Calculated properties

Hg3In2Se6 [R3, rhombohedral] by r2SCAN+rVV10, averaged at 300 K → mean hole effective mass m_h* 1.19 m₀
HgBr2 (mercury dibromide) [R-3m, rhombohedral] by r2SCAN+D4, averaged at 300 K → mean hole effective mass m_h* 1.53 m₀
CuHgSeCl [Pmc21, orthorhombic] by r2SCAN+D4, averaged at 300 K → mean hole effective mass m_h* 1.20 m₀
KCd4SbP2 [R-3m, rhombohedral] by r2SCAN+rVV10, averaged at 300 K → mean hole effective mass m_h* 0.45 m₀
LiGaSe2 [I4/mcm] by a calculation of effective masses (r2SCAN on HSE06+D3's structure, without spin-orbit coupling) → mean hole effective mass m_h* 0.58 m₀, conduction-band density of states effective mass 0.35 m₀, minimum directional electron effective mass 0.27 m₀, electron effective mass in the heaviest direction 0.40 m₀, vertical energy gap from the conduction band edge to the next band up 2.07 eV, density of states effective mass of holes m_dh 1.72 m₀
Be2SbN3 [Cmc21, orthorhombic] by a calculation of effective masses (r2SCAN on HSE06's structure, without spin-orbit coupling) → mean hole effective mass m_h* 1.04 m₀, conduction-band density of states effective mass 0.33 m₀, minimum directional electron effective mass 0.34 m₀, electron effective mass in the heaviest direction 0.36 m₀, vertical energy gap from the conduction band edge to the next band up 1.47 eV, density of states effective mass of holes m_dh 1.26 m₀
LiMgInTeO6 [R3, rhombohedral] by a calculation of effective masses (r2SCAN on HSE06's structure, without spin-orbit coupling) → mean hole effective mass m_h* 6.86 m₀, conduction-band density of states effective mass 0.39 m₀, minimum directional electron effective mass 0.36 m₀, electron effective mass in the heaviest direction 0.42 m₀, vertical energy gap from the conduction band edge to the next band up 4.51 eV, density of states effective mass of holes m_dh 16.77 m₀
Cd3(BO3)2 (cadmium orthoborate) [R-3c, rhombohedral] by r2SCAN+rVV10, averaged at 300 K → mean hole effective mass m_h* 6.22 m₀
Cs2Sn2O3 [I4/mmm] by r2SCAN+rVV10, averaged at 300 K → mean hole effective mass m_h* 0.55 m₀
PbLaSbO6 [P312, trigonal] by a calculation of effective masses (r2SCAN on HSE06's structure, without spin-orbit coupling) → mean hole effective mass m_h* 4.82 m₀, conduction-band density of states effective mass 0.52 m₀, minimum directional electron effective mass 0.50 m₀, electron effective mass in the heaviest direction 0.63 m₀, vertical energy gap from the conduction band edge to the next band up 2.35 eV, density of states effective mass of holes m_dh 13.28 m₀
Y4N2S3 [C2/m, monoclinic] by r2SCAN+rVV10, averaged at 300 K → mean hole effective mass m_h* 0.79 m₀
Li2GaBO4 [I-4, tetragonal] by a calculation of effective masses (r2SCAN on HSE06's structure, without spin-orbit coupling) → mean hole effective mass m_h* 3.36 m₀, conduction-band density of states effective mass 0.55 m₀, minimum directional electron effective mass 0.50 m₀, electron effective mass in the heaviest direction 0.60 m₀, vertical energy gap from the conduction band edge to the next band up 1.90 eV, density of states effective mass of holes m_dh 8.86 m₀
GaAsO4 (gallium(III) arsenate) [I-4, tetragonal] by r2SCAN, averaged at 300 K → mean hole effective mass m_h* 7.37 m₀
Mn2SbI [R-3m] by r2SCAN+rVV10, averaged at 300 K → mean hole effective mass m_h* 0.71 m₀
Na2Li(SH)3 [Cm, monoclinic] by r2SCAN+rVV10, averaged at 300 K → mean hole effective mass m_h* 1.73 m₀
BaPb2S3 [Immm, orthorhombic] by r2SCAN+rVV10, averaged at 300 K → mean hole effective mass m_h* 0.40 m₀
BiF3 (bismuth(III) fluoride) [P63/mmc, hexagonal] by r2SCAN, averaged at 300 K → mean hole effective mass m_h* 1.69 m₀
InSeCl [P3m1] by r2SCAN+rVV10, averaged at 300 K → mean hole effective mass m_h* 1.70 m₀
MgCdS2 [P3m1] by a calculation of effective masses (r2SCAN on HSE06's structure, without spin-orbit coupling) → mean hole effective mass m_h* 1.26 m₀, conduction-band density of states effective mass 0.23 m₀, minimum directional electron effective mass 0.23 m₀, electron effective mass in the heaviest direction 0.24 m₀, vertical energy gap from the conduction band edge to the next band up 1.87 eV, density of states effective mass of holes m_dh 2.36 m₀
Ba2BiI [R-3m, rhombohedral] by r2SCAN+rVV10, averaged at 300 K → mean hole effective mass m_h* 1.83 m₀
YBiS2I2 [Pmm2] by r2SCAN+D4, averaged at 300 K → mean hole effective mass m_h* 0.97 m₀
CuInP2Se6 (copper indium phosphorus selenide) [R3, rhombohedral] by a calculation of effective masses (r2SCAN on HSE06+D3's structure, without spin-orbit coupling) → mean hole effective mass m_h* 1.09 m₀, conduction-band density of states effective mass 0.39 m₀, minimum directional electron effective mass 0.16 m₀, electron effective mass in the heaviest direction 1.81 m₀, vertical energy gap from the conduction band edge to the next band up 1.03 eV, density of states effective mass of holes m_dh 2.11 m₀
Sb2AsS2 [C2/m] by r2SCAN+D4, averaged at 300 K → mean hole effective mass m_h* 0.35 m₀
Ga2NbSbO8 [P2, monoclinic] by r2SCAN, averaged at 300 K → mean hole effective mass m_h* 5.45 m₀